- orthorhombic CsSCN (space group Pnma, no. 62), (102) surface plane: r2SCAN+rVV10 surface energy γ 0.24 J m-2
- tetragonal tantalum niobium oxide TaNb2O6 (space group P42/mnm, no. 136), (102) surface plane: GGA-PBEsol surface energy γ 1.16 J m-2
- Li2TeS3 (space group P21/c), (001) surface: r²SCAN surface energy γ 0.23 J m-2
- rhombohedral ordered Mg0.8Hg0.2S (space group R3m, no. 160), (11-26) surface plane: r²SCAN (remark: may be polar) surface energy γ 0.76 J m-2
- rhombohedral As4SeS2 (space group R-3m, no. 166), (11-23) surface plane: r2SCAN+D4 (remark: perhaps lowered by a distortion) surface energy γ 0.36 J m-2
- monoclinic Cd2InBi5 intermetallic (space group Cm, no. 8), (11-1) surface plane: r2SCAN+rVV10 surface energy γ 0.40 J m-2
- AgCrSe2 (space group R3m), (10-14) surface: r²SCAN (remark: may be polar) surface energy γ 0.48 J m-2
- trigonal CoAuSn2 intermetallic (space group P-3m1, no. 164), (01-12) surface plane, non-spin-polarized: RPBE surface energy γ 0.82 J m-2
- triclinic magnesium indium rhenium fluoride Mg7In8ReF40 (space group P-1, no. 2), (01-1) surface plane: r²SCAN surface energy γ 0.44 J m-2
- tetragonal ZrZnGa2 intermetallic (space group P4/mmm, no. 123), (111) surface plane: r²SCAN surface energy γ 1.30 J m-2
- trigonal barium indium tungsten oxide Ba3In2WO9 (space group P-3m1, no. 164), (10-10) surface plane: r²SCAN surface energy γ 1.13 J m-2
- orthorhombic UAl4 intermetallic (space group Imma, no. 74), (121) surface plane: r²SCAN surface energy γ 1.31 J m-2
- glaserite-type K3YV2O8, (0001) surface plane: r²SCAN (remark: may be polar) surface energy γ 0.78 J m-2
- monoclinic In3AsO7 (space group P21/m, no. 11), (11-1) surface plane: r²SCAN surface energy γ 1.27 J m-2
- orthorhombic lead titanium oxide PbTiO3 (space group Amm2, no. 38), (013) surface plane: r²SCAN surface energy γ 0.86 J m-2
- BaZrGe3O9 (space group P-6c2), (20-21) surface: r²SCAN (remark: may be polar) surface energy γ 1.23 J m-2
- orthorhombic barium palladium silicide BaPd3Si (space group Imma, no. 74), (110) surface plane: r2SCAN+rVV10 surface energy γ 1.26 J m-2
- orthorhombic Mg3RhSn intermetallic (space group Cmcm, no. 63), (100) surface plane: GGA-PBEsol surface energy γ 1.03 J m-2
- tetragonal ordered InSb0.5As0.5 (space group I-42d, no. 122), (110) surface plane: r2SCAN+rVV10 surface energy γ 0.61 J m-2
- tetragonal calcium lanthanum palladium silicide CaLaPd4Si4 (space group P4/mmm, no. 123), (112) surface plane: r²SCAN surface energy γ 1.19 J m-2
- tetragonal Fe13Co3 intermetallic (space group P4/mmm, no. 123), (112) surface plane: r²SCAN surface energy γ 2.75 J m-2
- tetragonal bismuth indium telluride BiIn4Te3 (space group I4/mmm, no. 139), (100) surface plane: r2SCAN+rVV10 surface energy γ 0.42 J m-2
- monoclinic La3Pt4Al7 intermetallic (space group C2/m, no. 12), (20-1) surface plane: r2SCAN+rVV10 surface energy γ 1.46 J m-2
- Sr2GaO4 (space group I4/mmm), (211) surface: r²SCAN surface energy γ 0.62 J m-2